Computed values

cubic tricobalt tetraoxide, under uniaxial strain of -0.75% in the [001] direction by PBE (remark: doubtful) → calculated density 6.175 g/cm³, mean nearest-neighbour distance 1.891 Å, shortest Co nearest-neighbour distance 1.876 Å, longest Co–X distance (X = first-shell neighbor) 1.933 Å, mean transverse strain ε_trans 0.328 % [lab value: unstrained Co3O4 (cubic, Fd-3m): density = 6.07 g/cm³ (298 K)]
FeMgGe in #189 by PBE → electronic DOS in a window of about ±0.2 eV centered on the Fermi energy 0.714 states/eV per atom, spin polarisation of the electronic states near the Fermi level -44.87 %, largest local spin magnetic moment μ_spin 2.092 Bohr magnetons
TaGe₂Sb in #160, biaxially strained by +3% in the (0001) plane, cell otherwise fixed by r2SCAN → mean nearest-neighbour distance 2.679 Å, shortest Ge nearest-neighbour distance 2.598 Å, longest Ge–X distance (X = first-shell neighbor) 2.691 Å
GaIn₄PAs₄ in #107, under uniaxial strain of -1.5% in the [100] direction by PBE → c-axis lattice parameter 28.27 Å, calculated density 6.378 g/cm³, mean nearest-neighbour distance 2.740 Å, shortest P nearest-neighbour distance 2.532 Å, longest P–X distance (X = first-shell neighbor) 2.869 Å, mean transverse strain ε_trans 0.541 %
Ni₃Pd₂PtSi₃ in #6, -2% isotropic strain within the (001) plane by PBE → V/N 13.0 Å³/atom
CuNi₂Co in #10, under uniaxial strain of -1.6% in the [010] direction by PBE → electronic DOS in a window of about ±0.2 eV centered on the Fermi energy 1.267 states/eV per atom, mean magnitude of the group velocity on the Fermi surface 2.468 10⁵ m/s, spin polarisation of the electronic states near the Fermi level -71.08 %, largest local spin magnetic moment μ_spin 1.671 Bohr magnetons
YAlO3 in Imma by PBEsol → directional harmonic mean hole mass ⟨1/mh*⟩⁻¹ 0.962 m₀
AgNbZrLi in #25, keeping the LiZrNbCu lattice by r2SCAN → electronic DOS in a window of about ±0.2 eV centered on the Fermi energy 0.755 states/eV per atom
Zn₃CdTe₄ in #215 by Stillinger-Weber (force field) → longitudinal acoustic velocity (polycrystalline average) 3.793 km/s, vt (polycrystal) 1.944 km/s, Debye temperature from elastic constants 209.3 K
InAgBr₂ in #164, biaxially strained by +4.5% in the (0001) plane, cell otherwise fixed by PBE → mean nearest-neighbour distance 3.125 Å, shortest Br nearest-neighbour distance 3.027 Å, longest Br–X distance (X = first-shell neighbor) 3.027 Å
purple plague (AuAl2) in Fm-3m by LDA+SOC → electronic DOS in a window of about ±0.2 eV centered on the Fermi energy 0.295 states/eV per atom, mean magnitude of the group velocity on the Fermi surface 10.33 10⁵ m/s
Cd₂SeTe in #156, under uniaxial strain of -3% in the [1-100] direction by AM05 → strain energy Es 3.680 meV/atom, tension-positive uniaxial stress -1.204 GPa